First-principles data

Compound; Method; Remark; Minimum bond length from adsorbed-species iodine to surface molybdenum [Å]; Shortest bond from adsorbate Si to surface Si [Å]; Longest I-Si bond length in the adsorbate [Å]; Internal Si-C bond length of the adsorbate [Å]; Longest C–C bond in the adsorbed species [Å]
cyclic fragment cyclo[CH(SiI3)CHCHCHCH] adsorbed at the Mo/Si-terminated (110) facet of tetragonal MoSi2; rev-vdW-DF2; some starts fell apart, so it may be short-lived; 2.82; 2.58; 2.78; 1.98; 1.49